{"formula": "monoclinic HfO2(001) on amorphous SiO2", "case": "Hf atom (bonded to 6 O at 1.92 to 2.22 Å; 4.0 Å from the defect's centre; 1.7 Å into the monoclinic HfO2 from the interface) at interstitial H (charge +1; 0.5 Å into the amorphous SiO2 from the interface) in a stack", "xc": "PBEsol ΔSCF on HSE06 geometries", "remark": "atoms' shifts narrowly missed their lab check; one small model of the interface; the frozen core made Hf's shifts 21% too large in test molecules", "Hf 4f core-level shift relative to the same atom in the defect-free structure [eV]": 0.29, "contribution of initial-state effects to the hafnium 4f XPS shift compared with the same atom without the defect [eV]": 0.30, "final-state component of the Hf 4f CLS vs. the same atom in the defect-free cell [eV]": -0.01}